Computed values

mBEEF predicts that Pb₂Bi₂S₃Po₂ (P3̄m1) (remark: doubtful: it includes the strain energy of another functional's geometry) has an energy of formation of -0.3 eV/atom.

HSE06+D3 predicts that C₈H₁₀ (Pbca) (-4.5% (100) biaxial strain) has a calculated smallest direct gap of 7.080 eV.

rigid-ion Morse (force field) gives α-PbO2-type GeO₂ (-1% (010) biaxial strain) an energy relative to the unstrained cell of 3.297 meV/atom and a mean in-plane stress, positive in tension of -5.735 GPa.

DFT-r2SCAN predicts that In₄B₃P₆Sb (R3m) has an energy of formation of 0.1 eV/atom.

MACE-MPA-0 (machine-learned potential) gives strontium lanthanum niobium oxide (Sr₂LaNbO₆) (C2/m) a bulk modulus of 121 GPa.

DFT-PBEsol predicts that In2SSe2 (I41md) (at 2 GPa) has a volume of 30 Å³/atom.

EV93 predicts that lead tin selenide (Pb₃SnSe₄) (I4̄2m) (at the lattice parameters of Cd₃SnSe₄) has a calculated band gap of 0.0 eV.

DFT-r2SCAN predicts that ordered Ba₀.₇₅Ca₀.₂₅Te (P4/mmm) has a volume of 41 Å³/atom.

evGW@r2SCAN gives nitronium nitrate (N₂O₅) (P = 2 GPa) a calculated smallest direct gap of 7.362 eV.

GFN1-xTB (tight binding) predicts that B₆N₅Sb (Cm) has a volume of 9 Å³/atom.

r2SCAN+D3(BJ) gives C₁₀H₁₀Cl₂CdN₆O₂ (P1̄) (P = 1 GPa) a lattice constant a of 3.645 Å, a lattice constant b of 6.306 Å, a lattice constant c of 14.09 Å, a density of 2.273 g/cm³, a mean distance to the nearest neighbour of 1.273 Å and a shortest distance from Cd to its first shell of neighbours of 2.402 Å.

DFT-r2SCAN predicts that Ba₂ScBiPb₂O₉ (Cmmm) has a median energy of the optical transitions of 5.602 eV.

DFT-HSE06 predicts that MgAu2F8 (I422) has a density of 6.299 g/cm³, a lattice constant a of 5.484 Å and a lattice constant c of 9.999 Å.

MS-B86bl predicts that sodium bismuth iron oxide (Na₂BiFeO₄) (P2/m) has a calculated band gap of 0.8 eV.

DFT-r2SCAN gives intermetallic MgTaRuCu (P4₂/mmc) a volume of 15 Å³/atom.

DFT-PBEsol gives MnZn4Sn (R3m) an energy of formation of 0.2 eV/atom.

Measurements on BiSBr (Pnma) find a band gap of 1.88 eV (SbSI type). HSE06@PBE predicts that demicheleite-(Br) (BiSBr) has a calculated band gap of 2.6 eV.

DFT-PBEsol gives MgFe2Pd9 (I4/mmm) (I4/mmm order with 67% unlike pairs) an energy of formation of -0.2 eV/atom.

DFT-HSE06 predicts that scandium calcium tantalum oxide (ScCa₂TaO₆) (Fm3̄m) (remark: doubtful) has a hole mass (harmonic mean over directions) of 1.230 m_e.

DFT (LDA) gives Ba2PbZr3O9 (C2) (+3.6% biaxial strain in the (100) plane) a mean electron mass of 0.69 m_e.

rSCAN predicts that SrBi2O6 (P-31m) has a calculated smallest direct gap of 2.032 eV.

DFT-PBEsol predicts that ordered Cs₀.₅Rb₀.₅CuS₀.₅Se₀.₅ (Amm2) has an energy of formation of -0.7 eV/atom.

DFT-PBEsol gives barium gallium tantalum oxide (Ba₂GaTaO₆) (Fm3̄m) an elastic Debye temperature of 476.7 K.

DFT-HSE06 gives Zr₃Te₂Se (R32) an energy of formation of -1.2 eV/atom.